monoclinic Sc4TaN5 (101) surface (C2/m); r2SCAN meta-GGA; surface energy 1.51 J/m²
monoclinic Lu3GeS2 (131) surface (C2/c); r2SCAN meta-GGA; surface energy 0.78 J/m²
rhombohedral TiSnCl6 (11-20) surface (R-3); r²SCAN+rVV10; surface energy 0.23 J/m²
orthorhombic MgAlIrS4 (001) surface (Imma); r2SCAN meta-GGA; surface energy 0.83 J/m²
monoclinic Hg3Ga2S2Cl4 (11-1) surface (C2/m); r2SCAN meta-GGA; surface energy 0.06 J/m²
(BF3)(SOF2)(CF4)2 (P1), (102) surface; r²SCAN+D4; surface energy 0.07 J/m²
TiTaB2 (Pmc21), (112) surface; r2SCAN meta-GGA; surface energy 3.36 J/m²
Pt3O4 (Pm-3n), (100) surface; r2SCAN meta-GGA; surface energy 1.48 J/m²
triclinic SmHgW2O8 (011) surface (P-1); r2SCAN meta-GGA; surface energy 0.63 J/m²
monoclinic Si13As9 (10-3) surface (C2/m); r2SCAN meta-GGA (remark: may be polar); surface energy 0.34 J/m²
LaSeS (P21/c), (100) surface; r2SCAN meta-GGA; surface energy 0.62 J/m²
rhombohedral CaNiAl4Ge2 (10-11) surface (R-3m), without spin polarization; r2SCAN meta-GGA; surface energy 1.23 J/m²
Be2PN3 (Cmc21), (100) surface; r²SCAN+rVV10; surface energy 1.91 J/m²
orthorhombic W3MoAl4B4 (106) surface (Amm2); r2SCAN meta-GGA; surface energy 2.45 J/m²
Mg3Ag (Pm-3m), (221) surface; DFT (PBEsol); surface energy 0.79 J/m²
orthorhombic Y2Ti3O9 (010) surface (Pnma); r2SCAN meta-GGA; surface energy 1.22 J/m²
cubic Mo6IrSi (110) surface (Pm-3); DFT (PBEsol); surface energy 3.24 J/m²
GaSe (P-6m2), (0001) surface; r²SCAN+rVV10; surface energy 0.13 J/m²
tetragonal platinum monoxide (211) surface; r2SCAN meta-GGA; surface energy 1.20 J/m²
orthorhombic Ag2PdO3 (121) surface (Imma); r2SCAN meta-GGA; surface energy 0.35 J/m²
cubic SbI4 (210) surface (P-43m); r²SCAN+rVV10; surface energy 0.13 J/m²
orthorhombic Y3Se4 (010) surface (Cmmm); r2SCAN meta-GGA; surface energy 0.55 J/m²
triclinic Ag2InGaTe2Se2 (011) surface (P1); r2SCAN meta-GGA; surface energy 0.32 J/m²
tetragonal TlIn3F6 (001) surface (P4/mmm); r²SCAN+rVV10; surface energy 0.07 J/m²